Simulation summary

* Si dangling bond (backed by three C) with B in place of the Si near the interface of SiO2 on the polar faces of 4H-SiC (model 3), d = 0.7 Å into 4H-SiC, interface 1: SiO₂/Si-face 4H-SiC(0001): HISS (remark: one site in one model; shallow levels aren't counted) stable charge state in the p-type limit (E_F at the top of the 4H-SiC valence band) 0.00 e, thermodynamically stable charge state with the Fermi level at the 4H-SiC CBM -1 e
* cubic Ni3 Si1 [Pm3̄m, #221], vanadium diffusing by the vacancy mechanism, on the Ni sublattice, in a pair with one Ni vacancy: r²SCAN q_Bader(V) at the transition state 1.09 e, local magnetic moment on V in the transition state 1.08 μ_B, saddle-point relaxation volume 3.0 Å^3, minimum V-Ni distance at the transition state 2.42 Å, minimum V-Si distance at the transition state 2.49 Å
* zinc-blende SiC, cobalt substituting for silicon, 3C polytype, charge -2, spin 3/2, about Td symmetry, nucleus: Si with 4 C at 1.82 to 1.90 Å, 3.07 Å from the atom with the most spin, mean of 12 alike: PBEsol on HSE06 geometries (remark: the isotropic part lacks core polarization) isotropic HFCC of ²⁹Si -0.83 MHz, anisotropic part b of the silicon-29 hyperfine interaction (where A∥ = a + 2b) -0.07 MHz
* indium gallium oxide (amorphous, 1 In per 2 Ga), In atom (bonded to 6 O; 3.91 Å from the defect) at an O vacancy holding one H (charge +1; as H on metal; the missing O was bonded to 2 In and 1 Ga; nearest metals Ga at 1.9 Å, In at 2.7 Å, Ga at 3.0 Å, Ga at 3.2 Å and In at 3.2 Å): r²SCAN (remark: such values missed their lab check, which had only other elements; a learned potential made the glass) QCC C_Q for In-115 -183 MHz, quadrupole asymmetry parameter η 0.24